When FeRu3 [P-6m2, #187] is calculated with r2SCAN, the G-modulus is 149 GPa and the Young's modulus E is 378 GPa.
When Ti4GaB6 [Cmmm] is calculated with r2SCAN, the G-modulus is 192.4 GPa and the Young's modulus E is 446 GPa.
When RhSb [Pnma, #62] is calculated with r2SCAN, the G-modulus is 64 GPa and the Young's modulus E is 167 GPa.
We ran r2SCAN on CuAlBPN4 [I-4, #82] and found that its G-modulus is 162 GPa and its Young's modulus E is 405 GPa.
We ran r2SCAN on Nb5TcO15 [Cc] and found that its G-modulus is 66 GPa and its Young's modulus E is 167 GPa.
When CoO [C2/m, #12] is calculated with r2SCAN+U, the G-modulus is 70 GPa and the Young's modulus E is 186 GPa. Experimentally, CoO (cubic, Fm-3m) has a shear modulus of 70 GPa (293 K, polycrystal average from single-crystal data) and a Young's modulus of 186 GPa (293 K, polycrystal average from single-crystal data).
We ran MS2 on HfTaNb2S2 [P4mm, #99] and found that its G-modulus is 54 GPa and its Young's modulus E is 133 GPa.
When Co2HfO6 [P-31m, #162] is calculated with r2SCAN, the G-modulus is 116 GPa and the Young's modulus E is 301 GPa.
We ran r2SCAN on Ni3Ga2As [P-6m2, #187] and found that its G-modulus is 64 GPa and its Young's modulus E is 167 GPa.
We ran r2SCAN on YMgPd [P-62m] and found that its G-modulus is 18 GPa and its Young's modulus E is 51 GPa.
When Nb5B2N2 [Cmmm, #65] is calculated with r2SCAN, the G-modulus is 119.4 GPa and the Young's modulus E is 313 GPa.
When Ca2NiCoN2 [Pmmm] is calculated with PBEsol, the G-modulus is 61 GPa and the Young's modulus E is 156 GPa.
When BeAl2O4 [Fd-3m, #227] is calculated with r2SCAN, the G-modulus is 167 GPa and the Young's modulus E is 402 GPa. In experiments on BeAl2O4 (chrysoberyl, Pnma), the shear modulus is 160 GPa (single crystal, 298 K, isotropic average). In experiments on BeAl2O4 (Pnma), the Young's modulus is 446 GPa.
We ran r2SCAN+U on CuMn(CO3)2 [P2/c, #13] and found that its G-modulus is 48 GPa and its Young's modulus E is 125 GPa.
When Mg2Fe6Ni6As7 [P-6] is calculated with r2SCAN, the G-modulus is 34 GPa and the Young's modulus E is 94 GPa.
We ran r2SCAN on CaTe [P63/mmc, #194] and found that its G-modulus is 25 GPa and its Young's modulus E is 63 GPa.
When V3MnFe2 [P4/mmm, #123] is calculated with r2SCAN, the G-modulus is 96 GPa and the Young's modulus E is 226 GPa.
We ran r2SCAN+rVV10 on Ga2V3S6 [P-3, #147] and found that its G-modulus is 41 GPa and its Young's modulus E is 104 GPa.
When Cu4MgRh3O8 [R-3m, #166] is calculated with r2SCAN, the G-modulus is 46 GPa and the Young's modulus E is 126 GPa.
We ran r2SCAN+rVV10 on Al2V2S5 [R-3m, #166] and found that its G-modulus is 26 GPa and its Young's modulus E is 66 GPa.
When GaSnSb [P63mc, #186] is calculated with r2SCAN+rVV10, the G-modulus is 30 GPa and the Young's modulus E is 74 GPa.
We ran r2SCAN on CuGaAlPN4 [Pc, #7] and found that its G-modulus is 112 GPa and its Young's modulus E is 285 GPa.
When Cu3Mo2O9 [P-1] is calculated with r2SCAN+U, the G-modulus is 26 GPa and the Young's modulus E is 65 GPa.
When ZnAl2Se4 [C2/m] is calculated with r2SCAN, the G-modulus is 24 GPa and the Young's modulus E is 65 GPa.
We ran r2SCAN on Fe2Co3Sn [P4/nmm, #129] and found that its G-modulus is 96 GPa and its Young's modulus E is 245 GPa.
We ran r2SCAN+rVV10 on Li2C2O4·10H2O [P-1, #2] and found that its G-modulus is 10 GPa and its Young's modulus E is 26 GPa.
We ran r2SCAN+U on MnTeO3 [Pnma] and found that its G-modulus is 45 GPa and its Young's modulus E is 114 GPa.
When HoCrTeO6 [P-31c] is calculated with r2SCAN+U, the G-modulus is 84 GPa and the Young's modulus E is 216 GPa.
We ran r2SCAN on Ti5VNi4 [P4/m, #83] (spin-unpolarized) and found that its G-modulus is 56.4 GPa and its Young's modulus E is 152 GPa.
We ran r2SCAN on LuCoC [P4/mmm, #123] and found that its G-modulus is 83 GPa and its Young's modulus E is 209 GPa.
We ran r2SCAN on PbFe4TeO9 [Pmc21] and found that its G-modulus is 41 GPa and its Young's modulus E is 105 GPa.
When Fe3N3H2 [P1, #1] is calculated with r2SCAN, the G-modulus is 29 GPa and the Young's modulus E is 75 GPa.